Simulation summary

the aqueous conversion of [Fe(C4H5O4)(OH)(H2O)4]⁺ (octahedral, sextet, ligand bound by 1 carboxyl O, protonated at carboxyl O) to [Fe(C4H5O4)(OH)(H2O)3]⁺ (octahedral, sextet, ligand bound by 2 carboxyl O, protonated at carboxyl O), balanced by liquid water; ligand, in any protonation state: succinate by ωB97M-V/SMD//B3LYP-D4 with no outer waters (remark: not checked against measurements) -> ΔG° at 25 °C 3.8 kJ/mol
aqueous conversion of [MoO2(C4H4O5)(H2O)2] (distorted octahedral, singlet, ligand bound by 1 alcohol O and 1 carboxyl O, protonated at carboxyl O) to [MoO2(C4H5O5)(OH)] (octahedral, singlet, ligand bound by 1 alcohol OH and 2 carboxyl O, protonated at carboxyl O and coordinated alcohol O), balanced by liquid water; ligand, in any protonation state: L-malate by LC-ωPBE-D3(BJ)/SMD//B3LYP-D4 with no outer waters (remark: not checked against measurements) -> ΔG° at 25 °C -11.0 kJ/mol
aqueous conversion of [RuO(HO2)(O2)(OH)(H2O)2] (octahedral, triplet, ligand bound by 2 O, protonated at O) to [RuO(HO2)(O2)(OH)(H2O)] (trigonal bipyramidal, triplet, ligand bound by 2 O, protonated at O), balanced by liquid water; ligand, in any protonation state: peroxide by ωB97M-V/SMD//B3LYP-D4 with 12 explicit outer waters and a learned potential's vibrations (remark: not checked against measurements; unsure by about 10 kJ/mol; a ligand is largely a radical, so the oxidation state is only formal) -> ΔG° at 25 °C 4.0 kJ/mol
aqueous conversion of [Ru(C4H4O6)(H2O)4]⁺ (octahedral, doublet, ligand bound by 1 alcohol O and 1 carboxyl O, protonated at alcohol O and carboxyl O) to [Ru(C4H5O6)(OH)(H2O)4]⁺ (octahedral, doublet, ligand bound by 1 carboxyl O, protonated at alcohol O ×2 and carboxyl O), balanced by liquid water; ligand, in any protonation state: L-tartrate by r2SCAN-D4/SMD//B3LYP-D4 with no outer waters (remark: not checked against measurements) -> ΔG° at 25 °C 16.8 kJ/mol
aqueous conversion of [Fe(C2H8N2)(OH)(H2O)3]²⁺ (octahedral, sextet, ligand bound by 2 amine N) to [Fe(C2H9N2)(OH)2(H2O)3]²⁺ (octahedral, sextet, ligand bound by 1 amine N, protonated at amine N), balanced by liquid water; ligand, in any protonation state: ethylenediamine by ωB97M-V/SMD//B3LYP-D4 with 12 explicit outer waters and a learned potential's vibrations (remark: not checked against measurements; unsure by about 10 kJ/mol) -> ΔG° at 25 °C 21.0 kJ/mol
aqueous conversion of [Cd(H3SiO4)(H2O)5]⁺ (octahedral, singlet, ligand bound by 1 O, protonated at O ×3) to [Cd(H3SiO4)(H2O)6]⁺ (pentagonal bipyramidal, singlet, ligand bound by 1 O, protonated at O ×3), balanced by liquid water; ligand, in any protonation state: silicate by LC-ωPBE-D3(BJ)/SMD//B3LYP-D4 with no outer waters (remark: not checked against measurements) -> ΔG° at 25 °C 21.7 kJ/mol
aqueous conversion of [Ce(SO4)2(H2O)5] (distorted capped square antiprismatic, singlet, ligand bound by 4 sulfuryl O) to [Ce(SO4)2(H2O)4] (dodecahedral, singlet, ligand bound by 4 sulfuryl O), balanced by liquid water; ligand, in any protonation state: sulfate by ωB97M-V/SMD//B3LYP-D4 with no outer waters (remark: not checked against measurements) -> ΔG° at 25 °C 8.3 kJ/mol
aqueous conversion of [Cd(HO2)2(H2O)4] (octahedral, singlet, ligand bound by 2 O, protonated at O ×2) to [Cd(HO2)(H2O2)(OH)(H2O)2] (square pyramidal, singlet, ligand bound by 1 O and 1 OH, protonated at O ×2 and coordinated O), balanced by liquid water; ligand, in any protonation state: peroxide by r2SCAN-D4/SMD//B3LYP-D4 with no outer waters (remark: not checked against measurements) -> ΔG° at 25 °C -3.4 kJ/mol
aqueous conversion of [TaO(C6H4O2)(OH)2(H2O)]⁻ (distorted octahedral, singlet, ligand bound by 2 phenolic O) to [TaO(C6H4O2)(OH)2]⁻ (square pyramidal, singlet, ligand bound by 2 phenolic O), balanced by liquid water; ligand, in any protonation state: catecholate by PBE0-D3(BJ)/SMD//B3LYP-D4 with no outer waters (remark: not checked against measurements) -> ΔG° at 25 °C 1.7 kJ/mol
conversion of singlet octahedral [Mg(NH₃)(OH)(H₂O)₄]⁺ to singlet trigonal bipyramidal [Mg(NH₃)(OH)(H₂O)₃]⁺ in aqueous solution, liquid water as the balancing species by ωB97M-V/SMD//B3LYP-D4 with no outer waters (remark: not checked against measurements) -> ΔG° at 25 °C 9.2 kJ/mol
the aqueous conversion of [Pb(HO2)(H2O)4]⁺ (roughly square pyramidal, singlet, ligand bound by 1 O, protonated at O) to [Pb(HO2)(H2O)3]⁺ (seesaw, singlet, ligand bound by 1 O, protonated at O), balanced by liquid water; ligand, in any protonation state: peroxide by LC-ωPBE-D3(BJ)/SMD//B3LYP-D4 with no outer waters (remark: not checked against measurements) -> ΔG° at 25 °C -12.8 kJ/mol
the aqueous conversion of [Ge(H3SiO4)(OH)3] (tetrahedral, singlet, ligand bound by 1 O, protonated at O ×3) to [Ge(H3SiO4)(OH)3(H2O)] (trigonal bipyramidal, singlet, ligand bound by 1 O, protonated at O ×3), balanced by liquid water; ligand, in any protonation state: silicate by PBE0-D3(BJ)/SMD//B3LYP-D4 with no outer waters (remark: not checked against measurements) -> ΔG° at 25 °C 23.1 kJ/mol
the aqueous conversion of [Sn(NH2OH)(OH)4(H2O)] (distorted octahedral, singlet, ligand bound by 1 amine N, protonated at O on N) to [Sn(NH2OH)(OH)4] (trigonal bipyramidal, singlet, ligand bound by 1 amine N, protonated at O on N), balanced by liquid water; ligand, in any protonation state: hydroxylamine by r2SCAN-D4/SMD//B3LYP-D4 with no outer waters (remark: not checked against measurements) -> ΔG° at 25 °C 12.1 kJ/mol
aqueous conversion of [ZnF(OH)(H2O)3] (trigonal bipyramidal, singlet) to [ZnF(OH)(H2O)2] (tetrahedral, singlet), liquid water as the balancing species by LC-ωPBE-D3(BJ)/SMD//B3LYP-D4 with no outer waters (remark: not checked against measurements) -> ΔG° at 25 °C -10.4 kJ/mol
aqueous conversion of [Sc(H2PO4)(H2O)5]²⁺ (octahedral, singlet, ligand bound by 1 phosphoryl O, protonated at phosphoryl O ×2) to [Sc(H2PO4)(H2O)6]²⁺ (capped trigonal prismatic, singlet, ligand bound by 1 phosphoryl O, protonated at phosphoryl O ×2), balanced by liquid water; ligand, in any protonation state: phosphate by ωB97M-V/SMD//B3LYP-D4 with 12 explicit outer waters and a learned potential's vibrations (remark: not checked against measurements; unsure by about 10 kJ/mol) -> ΔG° at 25 °C 21.0 kJ/mol
the aqueous conversion of [Zn(C3H10N2)(H2O)4]²⁺ (octahedral, singlet, ligand bound by 2 amine N) to [Zn(C3H10N2)(H2O)3]²⁺ (square pyramidal, singlet, ligand bound by 2 amine N), balanced by liquid water; ligand, in any protonation state: 1,3-diaminopropane by ωB97M-V/SMD//B3LYP-D4 with 12 explicit outer waters and a learned potential's vibrations (remark: not checked against measurements; unsure by about 10 kJ/mol) -> ΔG° at 25 °C 7.0 kJ/mol
the aqueous conversion of [Ca(NH3)(OH)(H2O)4]⁺ (octahedral, singlet) to [Ca(NH3)(OH)(H2O)3]⁺ (trigonal bipyramidal, singlet), balanced by liquid water by LC-ωPBE-D3(BJ)/SMD//B3LYP-D4 with no outer waters (remark: not checked against measurements) -> ΔG° at 25 °C 13.3 kJ/mol
aqueous conversion of [Hf(C2H4NO2)(OH)4]⁻ (distorted octahedral, singlet, ligand bound by 1 amine N and 1 carboxyl O) to [Hf(C2H4NO2)(OH)4(H2O)]⁻ (pentagonal bipyramidal, singlet, ligand bound by 1 amine N and 1 carboxyl O), balanced by liquid water; ligand, in any protonation state: glycinate by ωB97M-V/SMD//B3LYP-D4 with no outer waters (remark: not checked against measurements) -> ΔG° at 25 °C 24.8 kJ/mol
aqueous conversion of [Pb(H2O)6]²⁺ (distorted pentagonal pyramidal, singlet) to [Pb(H2O)4]²⁺ (seesaw, singlet), liquid water as the balancing species by ωB97M-V/SMD//B3LYP-D4 with no outer waters (remark: not checked against measurements) -> ΔG° at 25 °C -4.3 kJ/mol
aqueous conversion of [Cu(CH5N)(H2O)5]²⁺ (octahedral, doublet, ligand bound by 1 amine N) to [Cu(CH5N)(H2O)4]²⁺ (square pyramidal, doublet, ligand bound by 1 amine N), balanced by liquid water; ligand, in any protonation state: methylamine by LC-ωPBE-D3(BJ)/SMD//B3LYP-D4 with no outer waters (remark: not checked against measurements) -> ΔG° at 25 °C -1.5 kJ/mol
the aqueous conversion of [Ti(C5HF6O2)(OH)3(H2O)] (distorted octahedral, singlet, ligand bound by 2 carbonyl O) to [TiO(C5HF6O2)(OH)(H2O)] (square pyramidal, singlet, ligand bound by 2 carbonyl O), balanced by liquid water; ligand, in any protonation state: hexafluoroacetylacetonate by ωB97M-V/SMD//B3LYP-D4 with no outer waters (remark: not checked against measurements) -> ΔG° at 25 °C 18.4 kJ/mol
aqueous conversion of [Ge(C3H3O4)(OH)3] (tetrahedral, singlet, ligand bound by 1 carboxyl O, protonated at carboxyl O) to [Ge(C3H2O4)(OH)2(H2O)2] (octahedral, singlet, ligand bound by 2 carboxyl O), balanced by liquid water; ligand, in any protonation state: malonate by ωB97M-V/SMD//B3LYP-D4 with no outer waters (remark: not checked against measurements) -> ΔG° at 25 °C 23.3 kJ/mol
aqueous conversion of [Co(C2H8N2)(H2O)4]³⁺ (octahedral, singlet, ligand bound by 2 amine N) to [Co(C2H9N2)(OH)(H2O)4]³⁺ (octahedral, singlet, ligand bound by 1 amine N, protonated at amine N), balanced by liquid water; ligand, in any protonation state: ethylenediamine by r2SCAN-D4/SMD//B3LYP-D4 with no outer waters (remark: not checked against measurements) -> ΔG° at 25 °C 29.9 kJ/mol
aqueous conversion of [Cu(C3H5NO2S)(H2O)3] (square pyramidal, doublet, ligand bound by 1 amine N and 1 thiol S) to [Cu(C3H5NO2S)(H2O)2] (square planar, doublet, ligand bound by 1 amine N and 1 thiol S), balanced by liquid water; ligand, in any protonation state: L-cysteinate by r2SCAN-D4/SMD//B3LYP-D4 with no outer waters (remark: not checked against measurements) -> ΔG° at 25 °C 8.2 kJ/mol